Crystal; Symmetry; Theory; Remark; Bulk modulus K [GPa]
monoclinic Co5Ni4Ag3; Cm, monoclinic; MACE-MPA-0 (machine-learned potential); -; 145
La2RuNi3Si4; P-4m2; PBEsol; -; 142
orthorhombic Hf3TiNb2CoSb2; Amm2, orthorhombic; r2SCAN; -; 147
tetragonal AgAl3In2Se8; P-4, tetragonal; PBEsol; -; 33
Mo5Pt4; I4/mmm; PET-OMAD-S (machine-learned potential); -; 285
orthorhombic Co2Pt3; Fmmm, orthorhombic; r2SCAN; -; 236
tetragonal Sr4ZnCdGe4O2S12; P-4, tetragonal; PBEsol; -; 47
BaAgPdZn2; F222; SevenNet-0 (machine-learned potential); doubtful; 45
monoclinic Cd2Pb2PAs3; C2, monoclinic; PBEsol; -; 51
orthorhombic Ga3AlBAs5; Imm2, orthorhombic; PBEsol; -; 79
La3Mo2WN6; C2/m; PBEsol; doubtful: it relaxed to a cell whose proportions differ from the given one's by over 8%; 198
monoclinic Cu2CdSnSeTe3; Cm, monoclinic; MACE-MPA-0 (machine-learned potential); -; 43
monoclinic LaYFe2CGe2; Cm, monoclinic; r2SCAN; -; 103
rhombohedral Mg4NiCu2; R-3m, rhombohedral; PBEsol; -; 66
trigonal PdNiAuIn2; P3m1, trigonal; MACE-MPA-0 (machine-learned potential); -; 100
tetragonal La4Bi3Te; I4/mmm, tetragonal; PBEsol; -; 56
Ti2PdSi2; P4/mbm; PBEsol; -; 170
monoclinic Ti2IrSi2; C2/m, monoclinic; PBEsol; -; 181
monoclinic Hg2SeS; Cm, monoclinic; SOGGA; -; 56
Y5Ir4In; P4/mmm; PET-OMAD-S (machine-learned potential); -; 100
monoclinic Ni3Pd2Ag3; C2, monoclinic; EAM (force field); -; 145
monoclinic SnPt3S4Se4; Cm, monoclinic; PET-OMat-S+D3(BJ) (machine-learned potential); -; 47
PdPtAuZn; I4/mmm; PET-OMat-S (machine-learned potential); -; 160
rhombohedral lanthanum yttriate (LaYO3); R-3, rhombohedral; MACE-MPA-0 (machine-learned potential); -; 117
cubic Mn4Ru4Rh4Si3Ge; P-43m, cubic; PET-OMat-S (machine-learned potential); -; 214
monoclinic Na2HOBr; P21/m, monoclinic; MACE-MPA-0+D3(BJ) (machine-learned potential); -; 28
orthorhombic TiNbAl3Pt3; Pmm2, orthorhombic; PBEsol; -; 176
monoclinic PtCoAl3; P21/m, monoclinic; PET-OMat-S (machine-learned potential); -; 140
tetragonal Co2PdSi2; P4/mbm, tetragonal; PBEsol; -; 231
monoclinic HfZr3Zn2In5; Pm, monoclinic; PBEsol; -; 101
BaTiV2O8; P-3m1; PBEsol; -; 76
monoclinic Ag7AuGe2Sb; Cm, monoclinic; PBEsol; -; 106